Simulation summary

Compound; Symmetry; Case; Theory; Remark; Isotropic ⁹¹Zr hyperfine coupling a [MHz]
HfZrO4; Pc; W on Hf's site next to interstitial H, polar orthorhombic phase, Hf and Zr in alternate (001) planes, charge +1, spin 1, about C1 symmetry, nucleus: Zr with 7 O at 2.03 to 2.27 Å, 3.37 Å from the atom with the most spin; DD-PBE0 on HSE06 geometries; "hardly checked against measurements for such a metal; the isotropic part is numerically unsure by about 3 MHz; the isotropic part lacks core polarization"; -7.54
monoclinic ZrO2; P21/c; Ge on Zr's site next to Y on Zr's site, charge 0, spin 1/2, about C1 symmetry, nucleus: Zr with 7 O at 2.07 to 2.21 Å, 2.18 Å from the atom with the most spin; DD-PBE0 on HSE06 geometries; "a lower, rearranged state exists; the isotropic part is numerically unsure by about 3 MHz; the isotropic part lacks core polarization"; 5.82